Crystal  Symmetry  Functional  Curie point temperature [K]  Mean-field transition temperature TMF [K]  Curie–Weiss temperature [K]  Spin wave (SW) bandwidth WSW [meV]  Spin-wave stiffness [meV Å²]  Exchange stiffness [pJ/m]
MgMnFeO4  No. 91  r2SCAN  485  707  -722  110  1170  6.4